First-principles data

| Formula | Space group | System | Method | Remark | Orbital contribution to the transverse MR ratio (3-axis avg., B·λ = 100 T·nm) [%] | Orbital contribution to the transverse MR ratio (3-axis avg., B·λ = 1000 T·nm) [%] | Orbital LMR at B × MFP = 100 T nm (mean of three axes) [%] | Orbital LMR at B × MFP = 1000 T nm (mean of three axes) [%] |
|---|---|---|---|---|---|---|---|---|
| Li2BaSi | Pmmn | after r2SCAN structural relaxation, unit cell with a < c < b | r2SCAN with spin–orbit coupling + Boltzmann transport with a constant mean free path | not checked against measurements; its Fermi surface is small, so slight doping could change this greatly | 1.9 | 94 | 0.20 | 1.9 |
| BaAu2Sb2 | P2_1/m | relaxed using the r2SCAN functional, b the shortest axis and c the longest | r2SCAN with spin–orbit coupling + Boltzmann transport with a constant mean free path | not checked against measurements; without dispersion, so weakly bound layers or chains may lie too far apart | 2.7 | 71 | 1.1 | 22 |
| Sr5Al9 | R-3m | cell and coordinates from the r²SCAN meta-GGA | r2SCAN with spin–orbit coupling + Boltzmann transport with a constant mean free path | not checked against measurements | 3.5 | 100 | 1.9 | 31 |
| Sr2Pt2Cd | Immm | structure optimized with r2SCAN, axes chosen so that c > b > a | r2SCAN + Boltzmann transport with a constant mean free path | not checked against measurements | 0.90 | 29 | 0.43 | 12 |